Computed values

When thermal ALD of CoSi2 on Co/Si-terminated CoSi2(110) from Co(EtCp)2, then SiH3N(CH3)2 (doses: 10 Pa for 2 s then 100 Pa for 10 s, with 5 s purges) is calculated with a mean-field microkinetic model on RPBE//rev-vdW-DF2 (worse than guessing on published processes) (remark: this model missed its lab check; growth from the precursor alone may be false; the model has no sink for the precursor's carbon, so any that stays limits growth; no growth of CoSi2, with solid Si3N4 favoured; that may be false, as this functional puts deposition too far uphill; not yet steady), the net Co deposition per ALD cycle at 100 °C is 0.045 atoms/nm² and the net Si deposition per ALD cycle at 100 °C is 0.091 atoms/nm². When the thermal ALD cycle CoCl2 / purge / B2H6 / purge for Co on Co(0001) (doses: 10 Pa for 2 s then 100 Pa for 10 s, with 5 s purges) is calculated with a mean-field microkinetic model on r²SCAN+rVV10//rev-vdW-DF2 (worse than guessing on published processes) (remark: this model missed its lab check; growth may be false or begin too cold, as the functionals may put it too far downhill; saturation is unsure, as dense layers rebuild the surface; self-limited growth, with solid CoB favoured), the net Co deposition per ALD cycle at 100 °C is 4.0 atoms/nm².